Simulation summary

[r2SCAN] tetragonal Zr5Fe2Pd (I4/mcm): B0 = 110 GPa
[r2SCAN] orthorhombic ZnV2S4 (Ima2): distance to the convex hull = 19 meV/atom, cohesive energy (E_coh) = 4.38 eV atom⁻¹, D_calc = 3.91 g cm⁻³
[r2SCAN] hexagonal SnTaS2 (P-6m2): occupied S 3p band center relative to the Fermi level = -4.19 eV
[r2SCAN] rhombohedral Sc4Co2PdZn (R-3m): enthalpy of formation = -0.46 eV atom⁻¹